| compound | space group | case | theory | remark | result |
|---|---|---|---|---|---|
| Si(100)-(2×1), with one H on each dimer atom | - | reaction Si-H* + B(OiPr)3 → Si-B(OiPr)2* + iPrOH (ligand exchange on a hydrogen-ended surface), 1.18 nm² cell | RPBE//r2SCAN+rVV10 | not checked against measurements | pre-reaction adsorption energy (negative = energetically favorable) 0.43 eV; reaction energy with reactants and products at infinite separation 1.44 eV; ΔE from infinitely separated reactants to infinitely separated products for the best of the sites tested 1.39 eV; net energy change for adsorption plus surface reaction, starting from separated reactants and excluding product desorption 1.99 eV; energy of desorption of the volatile reaction product -0.55 eV |
| cation-codoped polar orthorhombic ZrO$_2$ containing Ba (3.12% of cation sites) and Nb (6.25% of cation sites) | - | zero pressure, single Zr$_{29}$Nb$_2$BaO$_{64}$ SQS realization, uniform (no nucleation or domain walls) switching through the tetragonal phase | r²SCAN | not checked against measurements | polarization reversal barrier 34.7 meV per formula unit; energy of the switched state relative to the initial state, with the dopant sites unchanged -6.8 meV per formula unit; P$_{sp}$ (half the switching charge along c) 50.8 μC cm⁻² |
| nitrided SiO2 on Si(001) | - | N dangling bond (backed by two Si) with added F (charge 0; 2.1 Å into the amorphous SiO2 from the interface; nearest its centre are F at 0.7 Å, N at 0.7 Å and Si at 2.1 Å) in a stack | PBEsol on HSE06 geometries | atoms' shifts narrowly missed their lab check; one small model of the interface | initial-state O 1s core-electron binding energy shift (ΔCEBE) induced by the defect on one atom lying 3.0 Å from its centre, the higher in value of 2 classes at that radius 0.12 eV; defect-induced O 1s BE shift in the initial-state approximation (one atom, 3.1 Å from the defect center) -0.21 eV; initial-state O 1s BE shift due to the defect for the atom with the lower of 2 distinct values 3.2 Å from its center 0.11 eV; initial-state O 1s core-electron binding energy shift (ΔCEBE) induced by the defect on one atom lying 3.2 Å from its centre, the higher in value of 2 classes at that radius 0.19 eV; initial-state O 1s BE shift due to the defect for the atom with the lower of 2 distinct values 3.3 Å from its center -0.11 eV; initial-state O 1s core-electron binding energy shift (ΔCEBE) induced by the defect on one atom lying 3.3 Å from its centre, the higher in value of 2 classes at that radius 0.03 eV |
| gallium(III) nitride (GaN) | - | Be$_\text{Ga}$-Vac$_\text{N}$ associate, in the q = 0 charge state | r²SCAN | such values missed their lab check | ΔE$_B$(N 1s) relative to the perfect crystal (initial state, mean of 3 atoms 2.2 Å from the defect centre) -0.30 eV; initial-state shift in N 1s core-electron binding energy (ΔCEBE) from its perfect-crystal value, for a single atom 3.3 Å from the defect center 0.11 eV; ΔE$_B$(N 1s) relative to the perfect crystal (initial state, mean of 4 atoms 3.4 Å from the defect centre) 0.11 eV; initial-state shift in N 1s core-electron binding energy (ΔCEBE) from its perfect-crystal value, for a single atom 4.0 Å from the defect center -0.10 eV |
| beta-Si3N4 | P63/m | vacancy of Si next to interstitial H, net spin 1 μB at charge 0 and 0 μB at charge -1 | HSE06 | - | generalised configuration coordinate offset ΔQ between the 0 and -1 charge states 1.03 amu^½ Å; peak atomic displacement for the 0/-1 charge-state pair 0.11 Å |
| a-InGaZnO$_4$ cooled at a rate of 270 × 10¹² K/s | - | O atom (neighbours Ga at 1.82 Å (which has 4 O), Ga at 1.94 Å (5 O), Zn at 1.99 Å (4 O)), defect-free quenched configuration #8, spectral broadening 1 eV, measured ZnO peak used as the energy calibration standard | r2SCAN with half a core hole | not checked against measurements; a learned potential made the glass | oxygen K-edge photoabsorption cross section at peak 1 of 4 1.17 Mb; absolute height of the 2nd of 4 peaks in the oxygen K-edge absorption spectrum 0.79 Mb; photoabsorption cross-section σ at the 3rd of 4 O K-edge peaks 0.68 Mb; σ$_{peak}$ (O K-edge, peak 4 of 4) 0.83 Mb |
| tantalum occupying one tungsten site in a single layer of 2H-WSe$_2$ in vacuum with both in-plane lattice constants reduced by 2% | - | - | r2SCAN+rVV10 | depends on the cell's size; such values missed their lab check | E(0/−) - E$_{VBM}$ 0.46 eV; E$_{CBM}$ - E(0/−) 1.31 eV; Fermi-level position of the 0/-1 charge-state transition, with the vacuum level as zero -4.81 eV |
| BN | F-43m | Cr on B's site, charge 0, spin 3/2, about C2v symmetry, nucleus: B with 4 N at 1.53 to 1.58 Å, 2.6 Å from the atom with the most spin, mean of 2 alike | DD-PBE0 on HSE06 geometries | - | a$_{iso}$(¹¹B) 5.31 MHz; ¹¹B anisotropic hyperfine constant b (A∥ = a + 2b) 1.34 MHz; ¹¹B quadrupolar coupling constant C$_Q$ 0.27 MHz; Voronoi atomic spin population ρ 0.012 electrons |
| ZnBr$_2$ (CdI$_2$ type) on PtSe$_2$ as a parallel bilayer in the laterally shifted AbC BcA stacking | - | bottom-up stacking notation, uppercase anions, strained into a commensurate 1×1 cell | rev-vdW-DF2 | not checked against measurements | VBM relative to the vacuum level above -5.730 eV; E$_C$ − E$_{vac}$,top -4.387 eV |
| (100) face of TiN with no adsorbed species | - | one impact of a neutral 15 eV Ar atom, perpendicular impact, aimed 1.08 Å laterally from a surface N at the very top and 1.12 Å from a Ti atom 0.2 Å beneath the top, 0 K slab, at the instant of greatest force on the projectile | PBEsol on r2SCAN geometries | not checked against measurements; one trajectory, not a mean | potential energy with respect to the substrate at rest and the projectile at infinite separation 8.62 eV |
| bare (101) surface of anatase TiO$_2$ | - | C atom (bonded to 3 H and Ga; one of 3 alike) of intact adsorbed GaMe3, surface coverage 0.86 nm⁻² | r2SCAN+rVV10 | - | d$_{min}$(C–H) 1.09 Å; length of the longest carbon–hydrogen bond 1.10 Å; d(C–Ga) 1.99 Å; height above the topmost non-hydrogen atom of the adsorbate-free surface 1.8 Å |
| bare Ir(111) | - | band of the Ir-H stretch of IrH bonded to 9 Ir and Si (one mode per cell) at the reacting site after the step SiH2Cl* → SiH2* + Cl* (earlier: SiH2Cl2 dissociates at its bond to Cl), 1.0 nm² cell | rev-vdW-DF2 | such values missed their lab check in r2SCAN+rVV10; one H had left the Si atom beforehand, which the equation doesn't show; the product may have lower forms | harm. freq. 2096 cm^-1 |
| orthorhombic Hf0.5Zr0.5O2 between TiN(111) electrodes with 5.6 more O per nm² | - | added Si atom (bonded to 4 O at 1.62 to 1.66 Å; 3.2 Å into the orthorhombic Hf0.5Zr0.5O2 from the electrode's outer plane that the polarization points away from) at Si on Zr's site (3.2 Å into the orthorhombic Hf0.5Zr0.5O2 from the electrode's outer plane that the polarization points away from) in a stack | r2SCAN ΔSCF | atoms' shifts narrowly missed their lab check; one small model of the interface; the oxide has a head-to-head domain wall; the oxide's binding energies are probably too high | Fermi-level-referenced Si 2p binding energy (calibrated with one measured line) 103.39 eV |
| C on Ga's site with added H near the interface of SiO2 on the polar faces of GaN | - | 3.7 Å into the GaN from interface 1, the Ga face, (0001), of GaN against SiO2 | HISS | one site in one model; shallow levels aren't counted; the passivant doesn't stay bonded at the defect | equilibrium charge state with E$_F$ = E$_{VBM}$ of GaN 2 e; thermodynamically stable charge state at E$_F$ = E$_{CBM}$ in GaN 0.00 e |
| a-InGaZnO (In:Ga:Zn = 2:1:3) | - | O atom (bonded to 1 Ga and 2 Zn at 1.81 to 1.98 Å), defect-free, melt-quenched sample 7 | LAK on r2SCAN geometries | such values missed their lab check; a learned potential made the glass | oxygen-17 quadrupolar coupling C_Q 3.00 MHz |
| gaseous CrO | - | name: chromium monoxide | r2SCAN-D4//ωB97X-D3(BJ) | a ground state's spin is unsure | adiabatic electron affinity (AEA) 1.25 eV |
| tetragonal (P4mm) BaTiO$_3$(001) sandwiched between short-circuited Pt(001) electrodes | - | 17 cation planes thick, ending in TiO2, fcc Pt strained to fit the film, abrupt single-domain model, with Al in place of all the outermost cations at its top interface, polarized toward the top interface, reached by spontaneous reversal from the opposite polarity | PBEsol on r2SCAN+rVV10 geometries | not checked against measurements; carriers spilled into the film in r2SCAN+rVV10, so barriers and fields reflect a pinned band edge, not the interface | electric field across the film thickness (negative when opposing the polarisation) -1.4 MV/cm |
| amorphous In-Ga-Zn oxide (In:Ga:Zn = 3:1:1) | - | O atom (bonded to 2 In and 2 Ga; 3.14 Å from the defect) at an O vacancy (charge +2; the missing O was bonded to 1 In, 1 Ga and 1 Zn; nearest metals In at 2.1 Å, Ga at 2.1 Å, Zn at 2.4 Å, In at 3.2 Å and Ga at 3.3 Å) | r²SCAN | such values missed their lab check; a learned potential made the glass | oxygen-17 quadrupolar coupling C_Q -2.03 MHz; η$_Q$ 0.66 |
| reaction AlHF* → AlH* + F* on Al-terminated D023-ZrAl$_3$(110) | - | - | harmonic transition-state theory on rev-vdW-DF2 | this method missed its lab check on barriers | log10 k$_{fwd}$ (s⁻¹) at 200 °C 8.6; log10 k$_{fwd}$ (s⁻¹) at 300 °C 9.4; log10 k$_{fwd}$ (s⁻¹) at 400 °C 10.0; log10 of the reverse rate coefficient in s⁻¹ per surface site at 300 °C, for unit coverages of the reacting species 10.4 |
| amorphous In-Ga-Zn oxide (In:Ga:Zn = 5:1:6) | - | Zn atom (neighbours O at 1.92, 1.97, 1.97 and 2.04 Å; nearest metal Zn at 2.67 Å; 3.81 Å from the defect) at interstitial H (charge +1; as a hydroxyl; nearest metals Ga at 2.4 Å, In at 2.6 Å, Zn at 2.9 Å, In at 3.1 Å and In at 3.2 Å) | LAK on r2SCAN geometries | such values missed their lab check; a learned potential made the glass | ⁶⁷Zn quadrupolar coupling constant C_Q 22.8 MHz; η$_Q$ 0.70 |
| non-crystalline In-Ga oxide of metal composition In:Ga = 1:5 | - | O atom (bonded to 3 Ga; 2.54 Å from the defect) at interstitial H (charge -1; as H on metal; nearest metals Ga at 1.6 Å, In at 2.1 Å, Ga at 3.0 Å, Ga at 3.0 Å and Ga at 3.3 Å) | r²SCAN | not checked against measurements; a learned potential made the glass; usually not the lowest form at this charge; without the cell's charged background, about 0.2 eV higher per unit of positive charge; with the core hole its sign may differ | initial-state contribution to the O 1s binding energy shift from the average over O atoms in the defect-free film 0.13 eV; ΔE$_B$(O 1s, initial state) with respect to the same site in the defect-free cell -0.09 eV |
| Co(acac)3* + O* → Co(CH$_3$C(O)CHC(CH$_2$)O)(acac)2* + OH* on Co(0001) | - | acac: acetylacetonate | optB88-vdW//rev-vdW-DF2 | the same calculation in rev-vdW-DF2 missed its lab check; the barrier may be far too high, as the path may not begin at the reactant's lowest pose; only an estimate, as no saddle converged | E$_{TS}$ − E$_{IS}$, with the reactants adsorbed separately as the initial state 1.05 eV |
| gas-phase abstraction Ru(MeCp)2 + O → Ru(cyclo[C(CH2)CHCHCHCH])(MeCp) + OH | - | - | PW6B95-D3(BJ)//ωB97X-D3(BJ) | the same calculation in ωB97M-V missed its lab check on activation energies; a lower saddle may exist | activation enthalpy ΔH‡ at 298 K for the triplet pathway from isolated reactants -8.4 kJ mol⁻¹ |
| initially pristine α-MoO$_3$(010) with HF adsorbed at 7.0 nm⁻² | - | reaction HF(g) → HF(surface, split or whole), cell area 1.29 nm² | HSE06//r2SCAN+rVV10 | not checked against measurements; a rebuilt layer, which a real surface needn't reach; the slab may be too thin | average reaction energy from zero to this coverage -0.43 eV; ΔE$_r$ averaged over the coverage interval starting at 5.4 nm⁻² and ending at this coverage -0.49 eV |